* the reaction CH3CH2C(C)(O)CHCHC* → CH3CH2C(O)CHCHC* + C* on Rh(211): RPBE//rev-vdW-DF2 transition-state energy relative to the adsorbed reactant 0.84 eV
* Ti(CH3)Cl3 + Al(CH3)3 → Ti(CH3)2Cl2 + Al(CH3)2Cl (gas-phase ligand exchange): ωB97M-V//ωB97X-D3(BJ) (remark: not checked against measurements) ΔH of reaction at 298 K -2.1 kJ/mol, Gibbs free energy change for the reaction at 100 °C and 1 bar -8.3 kJ/mol, Gibbs free energy change for the reaction at 200 °C and 1 bar -10.3 kJ/mol, Gibbs free energy change for the reaction at 300 °C and 1 bar -12.2 kJ/mol, Gibbs free energy change for the reaction at 400 °C and 1 bar -14.3 kJ/mol
* fcc Ir(100) surface with 1 ML of O adsorbed in a (1×1) structure, smallest surface unit cell: r2SCAN meta-GGA (remark: not checked against measurements; the layer's order was imposed; the layer has no moiré or disorder to scatter from) R_inter (fraction of electrons reflected into another band) 0.15
* Heusler Ni2CuSn, r2SCAN-optimized geometry: r2SCAN meta-GGA (remark: the lattice has imaginary phonons at 295 K in one or more functionals) ballistic conductance per unit area across the (001) plane 1.07 ×10¹⁵ S/m², ballistic conductance per unit area across the (110) plane 1.04 ×10¹⁵ S/m², ballistic conductance per unit area across the (111) plane 1.07 ×10¹⁵ S/m²
* adsorbate-free Cu(111), surface Cu atom (bonded to 9 Cu, and to C and Al of the adsorbate; 0.2 Å above the adsorbate-free surface's top heavy atom) beside intact adsorbed AlMe3, surface coverage 1.14 nm⁻²: PBEsol ΔSCF on r2SCAN+rVV10 geometries (remark: its lab check passed, but had no case like this) Cu 2p3/2 core-level binding energy relative to EF (calibrated against one experimental peak) 932.80 eV, ΔEB(Cu 2p3/2) relative to the substrate line -0.01 eV
* cubic BAs [F-43m], Fe on B's site, neutral, 1 unpaired electron: HSE06 (partly with r2SCAN force constants) + T-matrix and Boltzmann transport (remark: the same calculation in r2SCAN missed its lab check; leaves out scattering by the defect's spin or reorientation; rough, as its spin state depends on the k-points) number density of defects degrading the 300 K lattice thermal conductivity by 10% 2.9e+17 per cm³, number density of defects degrading the 300 K lattice thermal conductivity by 50% 3e+18 per cm³
* clean ruthenium (0001) surface, reaction Hf(NMe2)4 → C8H23HfN4* + H* (by C-H scission; Hf(NMe2)4 = tetrakis(dimethylamido)hafnium) at a full inhibitor layer of butylphosphonic acid (bound by BuPO3H2 → PC4H10O3* + ½ H2; 5.7 per nm²), less one molecule per cell,, at a gas pressure of 10 Pa, in a 1.57 nm² simulation cell: transition-state theory on rev-vdW-DF2//r2SCAN+rVV10 (remark: not checked against measurements; from a constrained structure, not a true saddle; the final products' energy is unknown; the reference layer relaxed to a lower form; with estimated vibrations) log₁₀ of the net reaction rate per surface site (s⁻¹) at 150 °C, side reactions ignored -54.3, log₁₀ of the net reaction rate per surface site (s⁻¹) at 250 °C, side reactions ignored -45.2, log₁₀ of the net reaction rate per surface site (s⁻¹) at 350 °C, side reactions ignored -39.0
* amorphous oxide with a metal composition of In:Ga:Zn = 4:2:3, O atom (bonded to 2 In and 2 Zn; 3.52 Å from the defect) at an O vacancy (charge 0; the missing O was bonded to 3 In and 1 Zn; nearest metals In at 1.8 Å, Zn at 1.8 Å, In at 2.5 Å, In at 3.1 Å and Zn at 3.6 Å): r2SCAN meta-GGA (remark: such values missed their lab check; a learned potential made the glass) electric quadrupole coupling constant C_Q of the O-17 nucleus 3.12 MHz, η (EFG) 0.34
* dissociation of Ta(NH2)F3* into Ta(NH2)F2* and F* on N-terminated ε-TaN(10-11): RPBE//rev-vdW-DF2 transition-state energy relative to the adsorbed reactant 0.35 eV
* GaP [F-43m, #216], slip by 1/2[1-10] on (111), shuffle set, p = 2×10²⁰ cm⁻³: LDA on r2SCAN geometries (remark: not checked against measurements) unstable stacking fault energy γ_usf with in-plane relaxation also allowed 1309 mJ/m²
* unsupported (-111) nanosheet comprising 5 cationic layers of m-ZrO2 (P21/c), O → NH substitution, 4 per 44 Å² on each side: r2SCAN+rVV10 (remark: not checked against measurements; sensitive to the arrangement of H) unsigned vacuum potential jump ΔV_vac between opposite faces 0.00 eV, shift in bulk-based ionization potential from the bare-slab value (averaged over both surfaces) -1.71 eV
* Mo(CO)6 on clean Pt(111), undissociated, 0.94 molecules/nm²: r2SCAN+rVV10 (remark: this method missed its lab check; the program warned about an electronic state; at best metastable, as a reacted form is lower in r2SCAN+rVV10) electronic adsorption energy ΔE_ads, exothermic negative -2.95 eV
* clean (100)-oriented TiN surface, Cl atom (bonded to Ti of the surface) of the adsorbed product of the step HfCl4 → HfCl3* + Cl*, surface coverage 0.86 nm⁻²: r2SCAN on r2SCAN+rVV10 geometries (remark: the program warned about the relaxation's electronic state; the product may have lower forms) Cl Bader charge (ground state) -0.70 e, QTAIM charge of Cl in the presence of the core hole, including the hole's charge -0.01 e, gain in QTAIM electron population of the adsorbate due to the core hole (exaggerates the charge transfer) 0.49
* formation of CNH* and H* from CNH2* on the Mo/N-terminated β-Mo2N(001) slab: rev-vdW-DF2 (remark: this method missed its lab check) transition-state energy relative to the adsorbed reactant 1.33 eV
* bixbyite In2O3 [Ia-3, #206], S_O, charge +3, spin 1/2, about C1 symmetry, nucleus: O with 4 In at 2.20 to 2.26 Å, 2.78 Å from the atom with the most spin: HSE06 hybrid DFT (remark: this charge is never the stable one) p-projected spin magnetization within the atom's PAW sphere 0.115 electrons
* clean tungsten (110) surface, MoCl5 adsorbed on a full inhibitor layer of trimethoxy(phenyl)silane (bound by SiPh(OMe)3 → SiC9H13O3* + ½ H2; 1.3 per nm²), less one molecule per cell,, lateral cell area: 1.48 nm²: transition-state theory on rev-vdW-DF2//r2SCAN+rVV10 (remark: not checked against measurements; with estimated vibrations) Arrhenius desorption activation energy of the intact molecule at 400 °C 6.18 eV, common logarithm of k_des in s⁻¹ for the molecularly adsorbed species leaving intact at 250 °C -40.9, common logarithm of k_des in s⁻¹ for the molecularly adsorbed species leaving intact at 400 °C -27.6, common logarithm of k_des in s⁻¹ for the molecularly adsorbed species leaving intact at 550 °C -19.2
* regular Si–Si linkage near the (001) Si/SiO2 interface (model #3), 1.6 Å into the Si from interface 1, total charge 0, reaction: Si-Si + H2 → Si-H + H-Si: r2SCAN + harmonic transition-state theory (remark: one path at one site in one model; only H's modes are counted; no tunnelling; not checked against measurements) reverse H/D kinetic isotope effect at 125 °C 3.1, reverse H/D kinetic isotope effect at 400 °C 2.1
* (211)-oriented NiAl surface [Pm-3m, #221], 16.3 Å thick slab, stepped cleavage, 4.95 × 8.09 Å surface cell, Al atom 1.00 Å below the topmost atom: r2SCAN meta-GGA Bader effective charge Q 1.51 e, minimum Al-Ni distance 2.393 Å
* In(NH3) + H⁺ dissociation channel of isolated InH(NH3)⁺: ωB97M-V//ωB97X-D3(BJ) (remark: not checked against measurements) D(0 K) 9.13 eV
* amorphous Al2O3 with 7.2 OH per nm², HfCl4 adsorbed on a full inhibitor layer of acetylacetone (enol) (bound by Hacac + OH* → C5H7O2* + H2O; 3.6 per nm²), 1.11 nm² cell, gas at 10 Pa: transition-state theory on ωB97M-V//r2SCAN+rVV10 (remark: not checked against measurements; one patch of a glass that a learned potential made; the slab has a lower form; with estimated vibrations) log10 of the fractional coverage of physisorbed or chemisorbed intact molecules in equilibrium with the gas at 250 °C, not counting reactions 0.0
* formation of [Ta(C6H5O)(OH)4(H2O)] and H2O from [TaO(OH)3(H2O)2] and C6H6O in aqueous solution, ligand, in any protonation state: phenolate: LC-ωPBE-D3(BJ)/SMD//B3LYP-D4 with no outer waters (remark: not checked against measurements, and ωB97M-V/SMD's mean absolute error on binding constants is 8.1 log units) log_10 K (25 °C) 3.0
* underdense amorphous InGaZnO4 of density 5.53 g/cm³, O atom (bonded to 1 In and 2 Ga; 3.05 Å from the defect) at an O vacancy holding two H (charge 0; as two H on metals; the missing O was bonded to 1 In and 2 Ga; nearest metals Ga at 1.6 Å, In at 2.2 Å, Ga at 2.5 Å, Zn at 2.9 Å and Ga at 3.6 Å): r2SCAN meta-GGA (remark: such values missed their lab check; a learned potential made the glass) electric quadrupole coupling constant C_Q of the O-17 nucleus 3.40 MHz, η (EFG) 0.64
* OH-terminated amorphous SiO2 (4.1 OH nm⁻²), bis(ethylcyclopentadienyl)ruthenium adsorbed on a full inhibitor layer of (diethylamino)trimethylsilane (bound by SiMe3(NEt2) + H* → SiC3H9* + C4H11N; 2.8 per nm²), less one molecule per cell,, lateral cell area: 1.45 nm²: transition-state theory on HSE06-D3(BJ)//r2SCAN+rVV10 (remark: not checked against measurements; one patch of a glass that a learned potential made; the slab has a lower form; with estimated vibrations) Arrhenius desorption activation energy of the intact molecule at 250 °C 0.80 eV, common logarithm of k_des in s⁻¹ for the molecularly adsorbed species leaving intact at 150 °C 8.6, common logarithm of k_des in s⁻¹ for the molecularly adsorbed species leaving intact at 250 °C 10.5, common logarithm of k_des in s⁻¹ for the molecularly adsorbed species leaving intact at 350 °C 11.7
* one Ru atom on free-standing monolayer h-BN with a six-atom hole (one ring), adsorption geometry, 66-atom sheet under periodic boundary conditions: HSE06+rVV10 on r2SCAN+rVV10 geometries highest occupied level relative to vacuum on the atom side -5.37 eV, absolute LUMO level on the vacuum scale, atom side -3.63 eV